Simulation summary

DFT (PBE) gives indium substituting for iron (In_Fe) in CaMgFeH₆ (No. 216) (substitution level 1/4) (remark: doubtful) a theoretical widest gap near the Fermi level of 1.054 eV.

PET-OMAD-S (machine-learned potential) predicts that the W₂MoGe₂Si₄(100) surface (No. 42) (4.6-Å-thick slab) has a surface energy of 1.98 J/m².

DFT (PBE) predicts that ordered Sn₀.₂Si₀.₈C (No. 8) has a lattice constant a of 5.529 Å, a lattice constant b of 3.192 Å, a lattice constant c of 13.28 Å, a density of 4.166 g/cm³, a mean distance to the nearest neighbour of 1.911 Å and a mean distance from Sn to its 4 nearest neighbours of 2.102 Å.

DFT (PBEsol) gives a sheet of W3S5Te (Cm) (1 layer) (remark: doubtful) an electron affinity of 3.44 eV.

DFT (PBE) predicts that In₂Sb₂SeTe₅ (No. 8) has a shortest distance between two atoms of 2.701 Å.

DFT (PBE) gives the AuCuSn₂(010) surface (No. 44) (10.5-Å-thick slab) a work function of 4.48 eV.

DFT (PBEsol) gives AgCuIn₆ (No. 12) a lattice constant a of 12.85 Å, a lattice constant b of 4.266 Å, a lattice constant c of 9.196 Å, a density of 7.751 g/cm³, a mean distance to the nearest neighbour of 2.721 Å and a β of the conventional cell of 133.0 °.

DFT (PBEsol) predicts that a neutral H interstitial in L10 PdZn (P4/mmm) (32-atom cell) has a density of states within about 0.4 eV of the Fermi level of 0.241 states/eV per atom.

DFT (PBE) predicts that a substitutional antimony atom (Sb_P) in a sheet of P (3.12% Sb-doped, at an in-plane biaxial strain of +0.8%) has a theoretical widest gap near the Fermi level of 0.912 eV and a theoretical gap between filled and empty levels of 0.912 eV.

DFT (PBE) gives the WVO₄(010) surface (No. 65) (10.3-Å-thick slab) a surface energy of 0.76 J/m².

r2SCAN meta-GGA gives TiMoAl₁₀ (No. 149) (remark: doubtful) a density of states within about 0.4 eV of the Fermi level of 0.449 states/eV per atom.

DFT (PBEsol) predicts that silver substituting for nickel (Ag_Ni) in RhPtNiAl₃ (No. 5) (substitution level 1/4) has a density of states within about 0.4 eV of the Fermi level of 0.423 states/eV per atom.

DFT (PBE) predicts that CoPd3Ge2Si2 (Pm) has a volume of 15.0 Å³ per atom.

DFT (PBEsol) predicts that Sr₂ZrRuO₆ (No. 87) has a density of states within about 0.4 eV of the Fermi level of 0.295 states/eV per atom, a spin polarisation near the Fermi level of -59.87 % and a largest spin moment on one atom of 1.388 μB.

PET-OMat-S+D3(BJ) (machine-learned potential) predicts that ordered Sb₂Se₀.₅Te₂.₅ (No. 10) has a bulk modulus of 28 GPa.

DFT (PBE) gives the LiBC(112̄0) surface (No. 194) (8.2-Å-thick slab) an electron affinity of 3.35 eV.